First-principles data

When the reaction Ir(CH2CHCH2)(CO)3* → Ir(CH2CCH2)(CO)3* + H* on Ir(211) precovered with 7.7 NH per nm² (1.82 nm² cell) is calculated with rev-vdW-DF2 (remark: this method missed its lab check on clean surfaces' barriers; an adsorbed state may be short-lived; it may split as it lands; the barrier may be far too high, as the path may not begin at the reactant's lowest pose), the activation barrier relative to the adsorbed reactant is 0.59 eV.
When the surface reaction H2O_ads → OH_ads + H_ads on Rh(111) with 3.0 × 10¹⁴ cm⁻² of preadsorbed CH2CHCH2 (periodic surface cell of 1.01 square nanometres) is calculated with rev-vdW-DF2 (remark: this method missed its lab check on clean surfaces' barriers), the activation barrier relative to the adsorbed reactant is 0.71 eV, the Ea,rev (from separately adsorbed products) is 0.82 eV and the saddle-point energy with respect to the gaseous reactant is 0.37 eV.
When the loss of one O atom from adsorbed MoO2Cl2 to the Mo(321) surface, leaving MoOCl2* and O*, at a silicon precoverage of 5.4 atoms per nm² (periodic surface cell of 1.11 square nanometres) is calculated with rev-vdW-DF2 (remark: this method missed its lab check on clean surfaces' barriers; it may split as it lands), the activation barrier relative to the adsorbed reactant is 0.33 eV.
We ran rev-vdW-DF2 on the reaction Ru(tmm)(CO)3* → Ru(CO)3* + tmm* on Ru(10-15) precovered with 8.9 CO per nm² (1.69 nm² cell, tmm: trimethylenemethane) (remark: this method missed its lab check on clean surfaces' barriers; an adsorbed state may be short-lived; the saddle has no imaginary mode on a rigid slab) and found that its activation barrier relative to the adsorbed reactant is 0.76 eV.